Task: estimate the r²SCAN+rVV10 result for Rb2PbPuSe4 (#10).
Answer: 1D u_rms(Rb) at 298 K 0.141 angstrom, 1D u_rms(Pb) at 298 K 0.123 angstrom, 1D u_rms(Pu) at 298 K 0.092 angstrom and 1D u_rms(Se) at 298 K 0.110 angstrom

Task: estimate the r2SCAN meta-GGA result for Ta3Sb(PO4)6 (#146).
Answer: 1D u_rms(Ta) at 298 K 0.072 angstrom, 1D u_rms(Sb) at 298 K 0.089 angstrom, 1D u_rms(P) at 298 K 0.083 angstrom and 1D u_rms(O) at 298 K 0.122 angstrom

Task: estimate the r2SCAN meta-GGA result for PrMn2Si2 (#139).
Answer: 1D u_rms(Pr) at 298 K 0.072 angstrom, 1D u_rms(Mn) at 298 K 0.079 angstrom and 1D u_rms(Si) at 298 K 0.077 angstrom

Q: What does r2SCAN meta-GGA give for scheelite-type RbIO4?
A: The 1D u_rms(Rb) at 298 K is 0.149 angstrom, the 1D u_rms(I) at 298 K is 0.131 angstrom and the 1D u_rms(O) at 298 K is 0.166 angstrom.

Task: estimate the r²SCAN+U result for MnGe2O6 (#136).
Answer: 1D u_rms(Mn) at 298 K 0.047 angstrom, 1D u_rms(Ge) at 298 K 0.050 angstrom and 1D u_rms(O) at 298 K 0.063 angstrom

Task: estimate the r2SCAN meta-GGA result for MgIr2O6 (#136).
Answer: 1D u_rms(Mg) at 298 K 0.065 angstrom, 1D u_rms(Ir) at 298 K 0.047 angstrom and 1D u_rms(O) at 298 K 0.068 angstrom

Q: What does r²SCAN+rVV10 give for Ba6Te5Se (#12)?
A: The 1D u_rms(Ba) at 298 K is 0.114 angstrom, the 1D u_rms(Te) at 298 K is 0.115 angstrom and the 1D u_rms(Se) at 298 K is 0.118 angstrom.

Task: estimate the r²SCAN+rVV10 result for AgAlSiSe4 (#82).
Answer: 1D u_rms(Ag) at 298 K 0.150 angstrom, 1D u_rms(Al) at 298 K 0.109 angstrom, 1D u_rms(Si) at 298 K 0.096 angstrom and 1D u_rms(Se) at 298 K 0.109 angstrom

Task: estimate the r²SCAN+rVV10 result for AgScTe2 (P-421m).
Answer: 1D u_rms(Ag) at 298 K 0.149 angstrom, 1D u_rms(Sc) at 298 K 0.110 angstrom and 1D u_rms(Te) at 298 K 0.106 angstrom

Q: What does r2SCAN meta-GGA give for Ca2RuSbO6 (#14)?
A: The 1D u_rms(Ca) at 298 K is 0.079 angstrom, the 1D u_rms(Ru) at 298 K is 0.053 angstrom, the 1D u_rms(Sb) at 298 K is 0.054 angstrom and the 1D u_rms(O) at 298 K is 0.080 angstrom.

Task: estimate the r²SCAN+rVV10 result for BaMnSbF (#129).
Answer: 1D u_rms(Ba) at 298 K 0.098 angstrom, 1D u_rms(Mn) at 298 K 0.103 angstrom, 1D u_rms(Sb) at 298 K 0.096 angstrom and 1D u_rms(F) at 298 K 0.112 angstrom

Q: What does r2SCAN meta-GGA give for ZrCr2 (#63)?
A: The 1D u_rms(Zr) at 298 K is 0.080 angstrom and the 1D u_rms(Cr) at 298 K is 0.079 angstrom.

Q: What does r2SCAN meta-GGA give for diamond-cubic Ge?
A: The 1D u_rms(Ge) at 298 K is 0.085 angstrom.

Q: What does r2SCAN meta-GGA give for BaMg2(AsO4)2 (#148)?
A: The 1D u_rms(Ba) at 298 K is 0.107 angstrom, the 1D u_rms(Mg) at 298 K is 0.079 angstrom, the 1D u_rms(As) at 298 K is 0.069 angstrom and the 1D u_rms(O) at 298 K is 0.091 angstrom.

Q: What does r2SCAN meta-GGA give for YGaIrO6 (#163)?
A: The 1D u_rms(Y) at 298 K is 0.073 angstrom, the 1D u_rms(Ga) at 298 K is 0.070 angstrom, the 1D u_rms(Ir) at 298 K is 0.057 angstrom and the 1D u_rms(O) at 298 K is 0.080 angstrom.

Task: estimate the r2SCAN meta-GGA result for IrAl3 (#194).
Answer: 1D u_rms(Ir) at 298 K 0.065 angstrom and 1D u_rms(Al) at 298 K 0.083 angstrom

Task: estimate the r2SCAN meta-GGA result for Mg2RuH4 (Cmcm).
Answer: 1D u_rms(Mg) at 298 K 0.092 angstrom, 1D u_rms(Ru) at 298 K 0.067 angstrom and 1D u_rms(H) at 298 K 0.166 angstrom

Q: What does r2SCAN meta-GGA give for Cu2BeGeSe4 (#121)?
A: The 1D u_rms(Cu) at 298 K is 0.119 angstrom, the 1D u_rms(Be) at 298 K is 0.105 angstrom, the 1D u_rms(Ge) at 298 K is 0.087 angstrom and the 1D u_rms(Se) at 298 K is 0.091 angstrom.

Q: What does r2SCAN meta-GGA give for LiIn(CN2)2 (#60)?
A: The 1D u_rms(Li) at 298 K is 0.161 angstrom, the 1D u_rms(In) at 298 K is 0.086 angstrom, the 1D u_rms(C) at 298 K is 0.096 angstrom and the 1D u_rms(N) at 298 K is 0.113 angstrom.

Q: What does r²SCAN+U give for LuVO3 perovskite?
A: The 1D u_rms(Lu) at 298 K is 0.065 angstrom, the 1D u_rms(V) at 298 K is 0.056 angstrom and the 1D u_rms(O) at 298 K is 0.073 angstrom.

Task: estimate the r2SCAN meta-GGA result for Al2IrO6 (P42/mnm).
Answer: 1D u_rms(Al) at 298 K 0.058 angstrom, 1D u_rms(Ir) at 298 K 0.043 angstrom and 1D u_rms(O) at 298 K 0.063 angstrom

Q: What does r2SCAN meta-GGA give for FeAs4 (#12)?
A: The 1D u_rms(Fe) at 298 K is 0.059 angstrom and the 1D u_rms(As) at 298 K is 0.067 angstrom.

Task: estimate the r2SCAN meta-GGA result for orthorhombic CaSnO3.
Answer: 1D u_rms(Ca) at 298 K 0.081 angstrom, 1D u_rms(Sn) at 298 K 0.054 angstrom and 1D u_rms(O) at 298 K 0.081 angstrom

Q: What does r2SCAN meta-GGA give for Ca6SnO8 (#225)?
A: The 1D u_rms(Ca) at 298 K is 0.075 angstrom, the 1D u_rms(Sn) at 298 K is 0.058 angstrom and the 1D u_rms(O) at 298 K is 0.076 angstrom.

Q: What does r2SCAN meta-GGA give for SrAg2RhF8 (#10)?
A: The 1D u_rms(Ag) at 298 K is 0.121 angstrom, the 1D u_rms(Sr) at 298 K is 0.115 angstrom, the 1D u_rms(Rh) at 298 K is 0.090 angstrom and the 1D u_rms(F) at 298 K is 0.128 angstrom.

Q: What does r²SCAN+rVV10 give for Al2SeS2 (#109)?
A: The 1D u_rms(Al) at 298 K is 0.105 angstrom, the 1D u_rms(Se) at 298 K is 0.137 angstrom and the 1D u_rms(S) at 298 K is 0.103 angstrom.

Q: What does r²SCAN+U give for PrCrTeO6 (#163)?
A: The 1D u_rms(Pr) at 298 K is 0.075 angstrom, the 1D u_rms(Cr) at 298 K is 0.063 angstrom, the 1D u_rms(Te) at 298 K is 0.058 angstrom and the 1D u_rms(O) at 298 K is 0.083 angstrom.

Task: estimate the r²SCAN+U result for MnSiO3 clinopyroxene.
Answer: 1D u_rms(Mn) at 298 K 0.089 angstrom, 1D u_rms(Si) at 298 K 0.070 angstrom and 1D u_rms(O) at 298 K 0.091 angstrom

Q: What does r2SCAN meta-GGA give for orthorhombic CuS (Cmcm)?
A: The 1D u_rms(Cu) at 298 K is 0.141 angstrom and the 1D u_rms(S) at 298 K is 0.107 angstrom.

Q: What does r2SCAN meta-GGA give for xenotime TmPO4?
A: The 1D u_rms(Tm) at 298 K is 0.058 angstrom, the 1D u_rms(P) at 298 K is 0.057 angstrom and the 1D u_rms(O) at 298 K is 0.078 angstrom.

Task: estimate the r2SCAN meta-GGA result for ZnGeF6 (R-3).
Answer: 1D u_rms(Zn) at 298 K 0.090 angstrom, 1D u_rms(Ge) at 298 K 0.078 angstrom and 1D u_rms(F) at 298 K 0.109 angstrom

Task: estimate the r2SCAN meta-GGA result for Sr3CaIrO6 (#167).
Answer: 1D u_rms(Sr) at 298 K 0.077 angstrom, 1D u_rms(Ca) at 298 K 0.074 angstrom, 1D u_rms(Ir) at 298 K 0.056 angstrom and 1D u_rms(O) at 298 K 0.083 angstrom